DFT results

Calculations on CdTa2F12 (P-1) with r²SCAN+rVV10 yield an E_f of -3.3 eV atom⁻¹.

Calculations on W32Mo2N35 (Cmmm) with DFT (r2SCAN) yield an E_f of -0.5 eV atom⁻¹.

With DFT (r2SCAN), we obtain for Sr4CdSn11O16 (P1) an E_f of -1.8 eV atom⁻¹.

Calculations on Sr3Nb4Zn10 (P-6m2) with r²SCAN+rVV10 yield an E_f of -0.1 eV atom⁻¹.

With DFT (r2SCAN), we obtain for Li8Th3ZrTe12 (P2) an E_f of -1.3 eV atom⁻¹.

With DFT (r2SCAN), we obtain for NiFe4Te4 (Pmm2) an E_f of -0.1 eV atom⁻¹.

With r²SCAN+D4, we obtain for Y8Rh5O8(OH)4Se4S4 (P2/m) an E_f of -2.3 eV atom⁻¹.

Calculations on LuCdAsSe (P3m1) with r²SCAN+rVV10 yield an E_f of -1.2 eV atom⁻¹.